Calculated properties

Within r²SCAN+rVV10, a 2-atom Ir cluster on α-cristobalite SiO2(101) with 4.9 single silanols per nm² (lowest form found, unreacted with the surface) (remark: this method missed its lab check; may include a change of the surface itself; rests on an intact structure that is metastable against reacting with the surface) is found to have an average adatom–adatom binding energy per atom of the cluster, isolated-adatom reference (positive = attractive) of 1.54 eV and a binding energy of one atom to the rest of the adsorbed cluster, relative to an isolated adatom (positive if bound) of 3.07 eV.
An O atom (bonded to 3 In; 2.00 Å from the defect) at an O vacancy (charge +2; the missing O was bonded to 4 In; nearest metals In at 2.2 Å, In at 2.4 Å, In at 2.4 Å, In at 2.7 Å and In at 4.0 Å) in amorphous In2O3 (a-In2O3) was studied in LAK on r²SCAN geometries (remark: such values missed their lab check; a learned potential made the glass), where its NQCC C_Q for ¹⁷O equals 3.77 MHz.
Within DFT-r2SCAN, a Zn atom (neighbours O at 1.96, 1.97, 1.99 and 2.06 Å; nearest metal Zn at 3.03 Å; 4.07 Å from the defect) at an O vacancy (charge +1; the missing O was bonded to 1 In, 1 Ga and 1 Zn; nearest metals In at 1.9 Å, Zn at 2.2 Å, Ga at 2.8 Å, Zn at 3.1 Å and Zn at 3.3 Å) in amorphous In-Ga-Zn oxide (In:Ga:Zn = 1:1:4) (remark: not checked against measurements; a learned potential made the glass; it may ionize in a larger cell; the isotropic part lacks core polarization; this form is never the stable one in HSE06) is found to have an isotropic ⁶⁷Zn hyperfine coupling constant of 21.3 MHz, a ⁶⁷Zn hyperfine principal value (smallest in magnitude) of 20.9 MHz, a ⁶⁷Zn hyperfine principal value (intermediate in magnitude) of 21.0 MHz and a largest-magnitude principal value of the ⁶⁷Zn hyperfine tensor of 22.1 MHz.
non-polar orthorhombic (Pbcn) HfO2 with Sn on 3.12% of the cation sites and uncompensated vacancies on 3.12% of the O sites (stress-free, one quasi-random Hf31SnO62 cell) was studied in r²SCAN+rVV10 (remark: not checked against measurements), where its shortest lattice parameter of the pseudocubic cell equals 4.908 angstrom, its second-longest pseudocubic lattice parameter equals 5.194 angstrom and its longest pseudocubic axis equals 5.697 angstrom.
Within r²SCAN ΔSCF on r²SCAN+rVV10 geometries, a surface Ga atom (bonded to 3 N, and to S of the adsorbate; 0.1 Å above the adsorbate-free surface's top heavy atom) beside reacted EtSH (split into C2H5S (on Ga) and H (on N)) on clean (10-10) surface of GaN (at a coverage of 1.01/nm²) (remark: its lab check passed, but had no case like this; other products may be lower) is found to have a Ga 2p3/2 BE shift from the substrate signal of 0.28 eV, an initial-state component of the Ga 2p3/2 binding energy shift with respect to the substrate line of 0.19 eV and a Ga 2p3/2 core-level shift from the substrate line (final-state part only) of 0.09 eV.
Hacac adsorbed on Rh(211) (Hacac: acetylacetone (enol)) was studied in optB88-vdW//rev-vdW-DF2 (remark: the same calculation in rev-vdW-DF2 missed its lab check), where its adsorption energy ΔE_ads (exothermic negative) equals -2.03 eV and its formation energy relative to CH4(g), H2O(g) and H2(g) equals 3.20 eV.
Within r²SCAN+rVV10, PCl3 adsorbed on bare Si0.5Ge0.5(100), with buckled dimers (p(2×2)) (1.22 nm² cell) (remark: not checked against measurements; one random arrangement of the alloy) is found to have an adsorption energy for molecular (undissociated) adsorption, negative if favorable of -1.12 eV.
Within HSE06 on r²SCAN geometries, an In atom (bonded to 5 O at 2.04 to 2.30 Å) in amorphous oxide with a metal composition of In:Ga:Zn = 2:2:1 (defect-free quenched configuration #5) (remark: such values missed their lab check, which had only other elements; a learned potential made the glass) is found to have a ¹¹⁵In quadrupolar coupling constant C_Q of -154 MHz.
An O atom (bonded to 1 In, 1 Ga and 1 Zn; 3.20 Å from the defect) at interstitial H (charge -1; as a hydroxyl; nearest metals Ga at 2.3 Å, Ga at 2.5 Å, In at 2.7 Å, In at 2.9 Å and Ga at 2.9 Å) in a-InGaZnO4 (cooling rate 3 K/ps) was studied in LAK on r²SCAN geometries (remark: such values missed their lab check; a learned potential made the glass; it may ionize in a larger cell; metals trap two of the electrons, and in HSE06 such forms are almost never as stable as charge +1; includes a lasting rearrangement of the glass), where its NQCC C_Q for ¹⁷O equals 4.28 MHz.
an N dangling bond bonded to three Ga, close to the interface of Si3N4 on polar GaN faces (0.9 Å into the GaN from interface 2, the N face, (000-1), of GaN against Si3N4, total charge 0, reaction: N-H → bare N + H on a nearby anion) was studied in r²SCAN + harmonic transition-state theory (remark: one path at one site in one model; only H's modes are counted; no tunnelling; not checked against measurements), where its KIE (kH/kD) of the forward reaction at 125 °C equals 3.8, its KIE (kH/kD) of the forward reaction at 400 °C equals 2.3, its deuterium kinetic isotope effect (kH/kD) for the backward reaction at 125 °C equals 3.5 and its deuterium kinetic isotope effect (kH/kD) for the backward reaction at 400 °C equals 2.2.
the Ca vacancy on Al-terminated I4/mmm Al4Ca(112) (unreconstructed surface, lowest-energy termination) was studied in RPBE (remark: not checked against measurements), where its 300 °C effective formation energy referred to the bulk crystal at stoichiometry equals 0.75 eV.
Within DFT-PBEsol, wurtzite ZnO alloyed with Mg at 25% of the cation sites (zero stress, single Zn36Mg12O48 SQS, monodomain state) (remark: not checked against measurements) is found to have a piezoelectric constant e33 of 1.34 C m⁻², a piezoelectric constant e31 of -0.64 C m⁻², a piezoelectric constant e15 of -0.48 C m⁻² and a clamped-film piezoelectric coefficient e31,f of -1.34 C m⁻².
Within r²SCAN+rVV10, octafluorocyclobutane adsorbed on bare Cu2O(111) (coverage 0.81 per nm², intact) (remark: not checked against measurements; the surface is metastable, as it has a lower form) is found to have an adsorbate binding energy Eb (more negative = stronger binding) of -0.51 eV.
a pseudomorphic Fe film on the bare TiC(100) surface was studied in r²SCAN+rVV10, where its misfit strain εm of the film, referenced to its own bcc (100) (tensile positive) equals 7.0 %.
The reaction SiH4(g) → SiH3* + H* (dissociative adsorption) at the two atoms of one dimer (bare Si and bare Si) on clean Si(001) 2×1 surface, four-dimer cell (cell cross-section 1.18 nm² parallel to the surface) was studied in transition-state theory on rev-vdW-DF2//r²SCAN+rVV10 (remark: r2SCAN+rVV10 missed its lab check on barriers), where its base-10 logarithm of the rate constant (s⁻¹) at 800 °C, with the adsorbed state as the initial state equals 10.6.
Within DFT-r2SCAN, an In atom (bonded to 4 O; 3.48 Å from the defect) at interstitial H (charge +1; as a hydroxyl; nearest metals Ga at 2.5 Å, In at 2.5 Å, In at 2.5 Å, Zn at 2.7 Å and In at 3.3 Å) in amorphous oxide with a metal composition of In:Ga:Zn = 4:1:1 (remark: such values missed their lab check, which had only other elements; a learned potential made the glass; the sign means little, as η is near 1) is found to have a ¹¹⁵In quadrupolar coupling constant C_Q of -145 MHz and an electric field gradient asymmetry parameter of 0.95.